Simulation summary

## [WO2(C4H3O5)(OH)]²⁻(aq), distorted octahedral, singlet, ligand bound by 1 alcohol O and 2 carboxyl O; ligand, in any protonation state: L-malate
B3LYP-D4/C-PCM with no outer waters results
highest harmonic frequency: 3780 cm⁻¹

## aqueous-phase [Mg(C3H2O4)(OH)(H2O)3]−, octahedral, singlet, ligand bound by 2 carboxyl O; ligand, in any protonation state: malonate
B3LYP-D4/C-PCM with no outer waters results
highest harmonic frequency: 3840 cm⁻¹